formula, method, nearest-neighbor Ag distance at the saddle point of the minimum-barrier hop [Å], "transition-state height above the clean surface's topmost atom, for the lowest-barrier hop [Å]", QTAIM (Bader) charge at the saddle point of the lowest-barrier hop [e], "adatom local spin magnetic moment, magnitude, by Hirshfeld analysis at the saddle of the minimum-barrier hop [μB]"
P adatom on Ag(100), r2SCAN+rVV10, 2.32, 1.63, -0.27, 0.00